[DFT (r2SCAN)] Ta₆CN₂(21̄1̄2) (P3̄1m): surface energy σ = 3.13 J/m^2
[DFT-PBE] AuCd-type MoIr(011): surface energy σ = 2.75 J/m^2
[r²SCAN+rVV10] CaScPd₂(110) (Fm3̄m): surface energy σ = 1.06 J/m^2
[DFT-PBE] CaPt(110) (Pm3̄m): surface energy σ = 0.77 J/m^2
[r²SCAN+rVV10] Mo₄ZnB₄(001) (P4̄m2): surface energy σ = 1.34 J/m^2
[r²SCAN+rVV10] LaScSe₃(001) (Pnma): surface energy σ = 0.83 J/m^2
[DFT (r2SCAN)] Y₂NiCu(111) (Fm3̄m), spin polarization neglected: surface energy σ = 1.26 J/m^2
[DFT-PBE] La₃Ac(111) (Pm3̄m): surface energy σ = 0.66 J/m^2
[DFT (r2SCAN)] OsSi(100) (Pm3̄m): surface energy σ = 2.01 J/m^2
[r²SCAN+rVV10] orthorhombic LaInO₃(120) (Pnma): surface energy σ = 1.53 J/m^2
[DFT (r2SCAN)] Nd₃Cu₄Ge₄(001) (Immm): surface energy σ = 1.42 J/m^2
[DFT (r2SCAN)] RaIr2Si2 (I4/mmm), (001) surface: surface energy σ = 0.78 J/m^2
[DFT-PBE] Th₃Pa(211) (Pm3̄m): surface energy σ = 1.33 J/m^2
[DFT (r2SCAN)] PtSi53 (F-43m), (111) surface: surface energy σ = 1.46 J/m^2
[DFT (r2SCAN)] BaBe2Si2O7 (Pmn21), (010) surface: surface energy σ = 0.89 J/m^2
[DFT-PBE] CaCu2 (Imma), (121) surface: surface energy σ = 0.78 J/m^2
[DFT (r2SCAN)] Th₃P₄(310) (I4̄3d) (remark: may be polar): surface energy σ = 1.31 J/m^2
[r²SCAN+rVV10] CsBaGaTe₃(041) (Cmcm) (remark: may be polar): surface energy σ = 0.33 J/m^2
[DFT-PBE] Sr₂W₆P₉(0001) (P6̄2m), alternative slab cut: surface energy σ = 1.47 J/m^2
[DFT (r2SCAN)] YHfSi(001) (I4/mmm): surface energy σ = 0.92 J/m^2
[DFT (r2SCAN)] Hf₅N₆(0001) (R3̄m): surface energy σ = 0.03 J/m^2
[DFT (r2SCAN)] BaPdAl(001) (P4/nmm): surface energy σ = 0.17 J/m^2
[DFT-PBE] RbRh₂BiSb(001) (I4mm): surface energy σ = 0.23 J/m^2
[DFT (r2SCAN)] Cu₂GaAl₂(112̄0) (P3̄m1): surface energy σ = 0.92 J/m^2